Ca8IrBi2 (#12) | r2SCAN meta-GGA | states at Fermi level with spin-orbit coupling 0.39 per eV per atom
Y3Sb2Se (#71) | r2SCAN+rVV10 | states at Fermi level with spin-orbit coupling 0.28 per eV per atom
HfMn2Pd8 (#12) | r2SCAN meta-GGA | states at Fermi level with spin-orbit coupling 0.45 per eV per atom
La2PtGa5 (Cmcm) | r2SCAN meta-GGA | states at Fermi level with spin-orbit coupling 0.31 per eV per atom
PbCrO3 (#221) | r2SCAN+U | states at Fermi level with spin-orbit coupling 0.50 per eV per atom
Hg2TcO4 (#121) | r2SCAN+rVV10 | states at Fermi level with spin-orbit coupling 0.11 per eV per atom
La4Ni2Sn5 (#12) | r2SCAN meta-GGA | states at Fermi level with spin-orbit coupling 0.54 per eV per atom
HfPt5P (#123) | r2SCAN meta-GGA | states at Fermi level with spin-orbit coupling 0.40 per eV per atom | cohesive energy with spin-orbit coupling 5.84 eV/atom
Sc3Zn4Sn2 (#12) | r2SCAN meta-GGA | states at Fermi level with spin-orbit coupling 0.47 per eV per atom
FePd6Au2 (C2/m) | r2SCAN meta-GGA | states at Fermi level with spin-orbit coupling 0.59 per eV per atom
In11Sn (P6/mmm) | r2SCAN meta-GGA | states at Fermi level with spin-orbit coupling 0.46 per eV per atom
Ba3Pt4In4 (#71) | r2SCAN meta-GGA | states at Fermi level with spin-orbit coupling 0.36 per eV per atom
MgPdAu2 (#123) | r2SCAN meta-GGA | states at Fermi level with spin-orbit coupling 0.19 per eV per atom
CuAu II | r2SCAN meta-GGA | states at Fermi level with spin-orbit coupling 0.26 per eV per atom
NiRhSn2 (Pmc21) | r2SCAN meta-GGA | states at Fermi level with spin-orbit coupling 0.37 per eV per atom
LaAu4Sb (#216) | r2SCAN meta-GGA | states at Fermi level with spin-orbit coupling 0.18 per eV per atom